Calculated properties

Ca1 La2 Te3 (Immm) by r2SCAN+rVV10 => band center ε_5p − EF of occupied Te states -3.93 eV
La4 O12 Zr3 (P-1) by DFT-r2SCAN => ΔE_hull 67 meV per atom, cohesive energy per atom 7.24 eV per atom, ρ 6.03 g cm⁻³